First-principles data

Calculations on hexagonal Co3Ir3Mo2 (#187) with DFT-PBEsol yield a net magnetization of 0.19 Bohr magnetons per atom. With DFT (LDA), we obtain for trigonal CoCuIrRh (#156) (uudd state) a net magnetization of 0.00 Bohr magnetons per atom.